First-principles data

isolated neutral Li–Al diatomic system, lowest-energy state found, with respect to the isolated atoms by scalar-relativistic MP2 (remark: not checked against measurements) => V(r = 0.05 Å) 8102.9 eV, V(r = 0.07 Å) 5202.8 eV, V(r = 0.1 Å) 3126.0 eV, V(r = 0.125 Å) 2205.9 eV, V(r = 0.15 Å) 1626.1 eV, V(r = 0.2 Å) 972.0 eV
gaseous GaH2(NHMe2), name: (dimethylamine)dihydridogallium by ωB97M-V//ωB97X-D3(BJ) (remark: not checked against measurements) => IP_ad 5.34 eV
C18H40Cl2N2Si4 crystal, crystalline molecular solid, P21/c symmetry, primitive-cell Z = 2 by rev-vdW-DF2 (remark: this method missed its lab check on differences between like compounds; this functional's sublimation energies depend on the pseudopotentials) => static sublimation energy without vibrational contributions 137.6 kJ mol⁻¹, ΔH_subl at 298 K (est., static energy less 2RT) 132.7 kJ mol⁻¹, static sublimation energy without molecular relaxation 145.9 kJ mol⁻¹, single-molecule energy change on optimisation in vacuo from the solid-state geometry -8.3 kJ mol⁻¹
Pd5ZnP [P4/mmm, tetragonal] by r2SCAN (remark: not checked against measurements) => G/A (ballistic) across (001) 0.548 ×10¹⁵ S/m², G/A (ballistic) across (100) 0.419 ×10¹⁵ S/m², G/A (ballistic) across (110) 0.460 ×10¹⁵ S/m², G/A (ballistic) across (101) 0.484 ×10¹⁵ S/m², G/A (ballistic) across (111) 0.485 ×10¹⁵ S/m², ballistic conductance per area, mean over all planes 0.492 ×10¹⁵ S/m²